DFT results

formula & space group & system & functional & remark & result & observed \\
\hline
intermetallic Mg$_{4}$La$_{2}$PtAg & Amm2, No. 38 & (110) facet, 3.9 Å film & r²SCAN+D3(BJ) & - & workfunction 2.86 eV & - \\
intermetallic La$_{2}$Pd$_{5}$Pt$_{3}$Al$_{6}$ & Pm, No. 6 & - & AM05 & - & calculated electronic band gap 0.00 eV & - \\
BaBe2N2 & I4/mcm & (101) surface, 4.7 Å film & hybrid DFT (HSE06) & - & calculated E$_{g}$ (direct) 2.542 eV & - \\
Rb$_{4}$HfTe$_{4}$ (rubidium hafnium telluride) & I-42m, No. 121 & (110) facet, 10.5 Å film & hybrid DFT (HSE06) & - & surface energy 0.18 J m⁻² & - \\
Co2AuSn & Pmmm & In substituting for Au, under +1% of biaxial strain in the (100) plane ({110} on the underlying tetragonal axes), 12.5% In & DFT-PBEsol & - & a-axis lattice constant 3.556 Å; lattice parameter b 3.974 Å; c lattice constant 4.033 Å; mean dopant-site bond length (CN = 12) 2.746 Å; ΔV$_{atom}$/V$_{atom}$ 0.450 % & - \\
Cs2UI6 & Fm-3m, no. 225 & - & hybrid DFT (HSE06) & doubtful & calculated electronic band gap 0.00 eV & - \\
Mo$_{4}$S$_{5}$Se$_{2}$Te & P3m1, No. 156 & As at the S position (As$_{S}$) (site 3 of 5), 1 in 15 & GFN1-xTB (tight binding) & doubtful: it relaxed to a cell whose proportions differ from the given one's by over 8% & calculated E$_{LUMO}$ − E$_{HOMO}$ 0.000 eV & - \\
HfTiRh2Si2 & Pmn21 & - & DFT-PBEsol & - & bulk elastic modulus 204 GPa & - \\
ilmenite-type ZnSnO3 & R-3 & Mn substituting for Sn, 1 in 8 & r²SCAN+rVV10 & - & substitutional energy -0.53 eV & - \\
CuSiO$_{3}$ & Pmma, No. 51 & Nb at the Si position (Nb$_{Si}$), 25% Nb & optB88-vdW+U & not the ground state & net spin magnetisation per cell 3 Bohr magnetons; highest spin magnetic moment among all atomic sites 0.539 Bohr magnetons & - \\
Ir3Co & Imm2 & (100) surface, 8.1 Å film & HSE12s & doubtful: it includes the strain energy of another functional's geometry & surface energy 2.99 J m⁻² & - \\
intermetallic Sc$_{3}$Zn$_{4}$Al$_{2}$ & C2/m, No. 12 & (110) facet, 7.7 Å film & DFT-PBEsol & - & surface energy 1.69 J m⁻² & - \\
BaPd4Ge4 & I4/m & (001) surface, 4.8 Å film & DFT-PBEsol & - & DOS within ~0.2 eV of E$_{F}$ 0.225 states/eV per atom & - \\
MgScZnIn & F-43m & (110) surface, 21.6 Å film & hybrid DFT (HSE06) & - & workfunction 4.16 eV & - \\
intermetallic YRhAu$_{2}$ & I4/mmm, No. 139 & - & optB88-vdW & - & DOS within ~0.4 eV of E$_{F}$ 0.469 states/eV per atom & - \\
B19 MoRh & - & (001) facet, 4.8 Å film & HISS & doubtful: it includes the strain energy of another functional's geometry & surface energy 2.59 J m⁻² & - \\
intermetallic WFeIr$_{6}$ & P4/mmm, No. 123 & Ag at the Ir position (Ag$_{Ir}$) (site 2 of 2), 1 in 24 & hybrid DFT (HSE06) & - & DOS within ~0.4 eV of E$_{F}$ 0.378 states/eV per atom; net spin magnetisation per cell 0.000 Bohr magnetons; highest spin magnetic moment among all atomic sites 3.744 Bohr magnetons & - \\
HgBiAs (mercury bismuth arsenide) & P3m1, No. 156 & (11-20) facet, 8.2 Å film & HISS+SOC & doubtful: this k-mesh is coarse for a metal & E$_{vac}$ − E$_{VBM}$ 4.71 eV & - \\
Ca$_{2}$RuIr$_{3}$Si$_{4}$ (calcium ruthenium iridium silicide) & P-4m2, No. 115 & Fe at the Ru position (Fe$_{Ru}$), 1 in 4 & HISS & - & DOS within ~0.4 eV of E$_{F}$ 0.304 states/eV per atom & - \\
Rb$_{2}$SSe$_{2}$ & Cmc2$_{1}$, No. 36 & - & DFT (r2SCAN) & - & formation enthalpy -0.94 eV atom⁻¹ & - \\
FePtPdNi5 & Pmmm & - & DFT-PBEsol & - & DOS within ~0.4 eV of E$_{F}$ 1.202 states/eV per atom; spin polarization near E$_{F}$ -49.13 %; highest spin magnetic moment among all atomic sites 2.954 Bohr magnetons & - \\
intermetallic V$_{6}$MoRu & P4/mmm, No. 123 & Ti at the vanadium position (Ti$_{V}$) (site 1 of 3), 1 in 24 & hybrid DFT (HSE06) & - & DOS within ~0.4 eV of E$_{F}$ 0.855 states/eV per atom & - \\
SrW$_{4}$O$_{12}$ (strontium tungsten oxide) & Im-3m, No. 229 & - & HSE12s & - & DOS within ~0.4 eV of E$_{F}$ 0.126 states/eV per atom & - \\
CoAlSi & F-43m & Ga substituting for Co, 1 in 8 & PBEsol+DMFT & - & maximum long-time d-shell magnetic moment in the paramagnetic phase 0.095 Bohr magnetons; largest instantaneous d-shell magnetic moment 1.287 Bohr magnetons & - \\
In$_{9}$Ga$_{3}$SbSe$_{11}$ & P-62m, No. 189 & middle pair & MACE-MPA-0+D3(BJ) (machine-learned potential) & - & energy change ΔE on forming the pair from isolated defects 0.004 eV & - \\
intermetallic MnCo$_{3}$Al$_{4}$ & P4/mmm, No. 123 & (110) facet, 10.0 Å film & DFT (r2SCAN) & - & DOS within ~0.2 eV of E$_{F}$ 0.512 states/eV per atom; spin polarization near E$_{F}$ -15.86 %; highest spin magnetic moment among all atomic sites 3.438 Bohr magnetons & - \\
intermetallic Ta$_{3}$W$_{2}$ & I4/mmm, No. 139 & Mo at the W position (Mo$_{W}$), 1 in 10 & DFT (r2SCAN) & - & substitutional energy -0.22 eV & - \\
post-perovskite MgGeO$_{3}$ & - & - & hybrid DFT (HSE06) & - & density 5.315 g cm⁻³; mean nearest-neighbour (NN) spacing 1.925 Å; a-axis lattice constant 2.805 Å; lattice parameter b 9.334 Å; c lattice constant 6.919 Å; average distance between Ge and its 6 nearest neighbours 1.900 Å & MgGeO3 (ilmenite, R-3): density = 4.97 g/cm³ \\
intermetallic CoAgAl$_{2}$ & Fm-3m, No. 225 & neutral antisite Co on the Ag sublattice (Co$_{Ag}$), 32-atom cell & DFT (r2SCAN) & - & DOS within ~0.4 eV of E$_{F}$ 0.558 states/eV per atom & - \\
intermetallic Mg$_{3}$Zn$_{8}$Ga & Cm, No. 8 & neutral vacant Mg site (Va$_{Mg}$) (next to 1 Ga, 3 Mg and 12 Zn), 36-atom cell & DFT (r2SCAN) & - & average displacement of first-nearest-neighbor atoms away from the defect site -0.034 Å; displacement d$_{max}$ of the most displaced host atom 0.133 Å & - \\
intermetallic Hf$_{3}$IrAu$_{2}$Al$_{3}$ & P-62m, No. 189 & (10-10) facet, 5.8 Å film & DFT (r2SCAN) & - & workfunction 3.59 eV & - \\
tetragonal PrCo2B2(101) surface & No. 139 & 9.9 Å thin film & DFT-PBEsol & doubtful: the run may have ended in a false, metastable or unconverged electronic or spin state & DOS within ~0.2 eV of E$_{F}$ 1.692 states/eV per atom; spin polarization near E$_{F}$ 68.24 % & - \\